Calculated properties

TaZn<sub>2</sub>Al intermetallic (P4/mmm), compare: mixture | BEEF-vdW against the same mixture relaxed again | formation energy from competing phases (BEEF-vdW): 39 meV/atom
Ga2SnGeS6 (Fdd2) | r2SCAN | electronic part of the relative permittivity at the r²SCAN level: 6.16
La2NiRhO6 (P21/c) | r²SCAN+U | maximum on-site magnetic moment: 1.65 Bohr magnetons | magnetization: 0.00 T | min(E<sub>non</sub>-FM) − E<sub>FM</sub>: -3 meV per magnetic atom
CaCuBi (P63/mmc), compare: mixture | PBEsol | PBEsol band gap: 0.00 eV
CaNi2GeAs (I4mm) | r2SCAN | r2SCAN electron-phonon resistivity at room temperature in the lowest-resistivity direction: 22.79 uOhm cm | resistivity anisotropy ρ<sub>max</sub>/ρ<sub>min</sub> (r2SCAN): 1.52 | phonon-limited resistivity at 77 K from the Ziman formula (r2SCAN): 5.40 uOhm cm | temperature coefficient of the phonon-limited resistivity at room temperature in r2SCAN: 0.354 % per K | Drude relaxation time at room temperature (r2SCAN): 7.8 fs | r2SCAN plasma frequency: 4.59 eV
Re<sub>2</sub>Be intermetallic (I4/mcm) | revTPSS | net magnetic moment μ: 0.00 μ_B/atom
titanium nickel germanide TiNiGe (Pnma), (101) face, NM calculation | r2SCAN | γ<sub>surf</sub>: 2.06 J/m^2
calcium cobalt oxide CaCo<sub>2</sub>O<sub>4</sub> (I4<sub>1</sub>/a) | r²SCAN+U, with HSE06's ε∞ | static relative permittivity: 10.5